{"compound": "Fe₃Ni", "space_group": "Immm", "method": "r2SCAN", "Ni local moment [μB]": 0.97}
{"compound": "Rb₃La₃NpSe₈", "space_group": "R3̄m", "method": "r²SCAN+rVV10 shifted to the HSE06 gap", "index of refraction at 589 nm for light polarized perpendicular to the c-axis": 2.36, "refractive index along the c axis at 589 nm": 2.15}
{"compound": "Na₃NpO₄(OH)₂·2H₂O", "space_group": "P2₁/c", "method": "r2SCAN", "E_hull [meV/atom]": 5, "atomisation energy per atom [eV per atom]": 4.19, "crystallographic density Dx [g/cc]": 3.87, "formation energy with SOC [eV per atom]": -1.744}
{"compound": "HfZrPd₄Al₂", "space_group": "P6̄m2", "method": "r2SCAN", "modulus of the zirconium nuclear quadrupole coupling e²Qq/h [MHz]": 32.3, "max. NQR freq. (Zr) [MHz]": 9.68, "electric field gradient Vzz at Al [×10²¹ V/m²]": 3.95, "asymmetry parameter of the electric field gradient at Al": 0.00, "modulus of the aluminum nuclear quadrupole coupling e²Qq/h [MHz]": 14.0, "max. NQR freq. (Al) [MHz]": 4.20}
{"compound": "Mg₂Rh₃As", "space_group": "R3̄m", "method": "r2SCAN", "width of the hyperbolic region [eV]": 0.00, "average interband ε₂ between 800 and 2500 nm": 39}
{"compound": "Nd₂TeS₂", "space_group": "P3̄m1", "method": "r²SCAN+rVV10", "effective mass of holes in the a–b plane [mₑ]": 0.66, "hole mass parallel to the c-axis [mₑ]": 0.45}
{"compound": "Sr₂PrSbO₆", "space_group": "P2₁/c", "method": "r2SCAN", "B0 [GPa]": 134}
{"compound": "CrMnB", "space_group": "C2/c", "method": "r2SCAN", "formation enthalpy [eV per atom]": -0.25}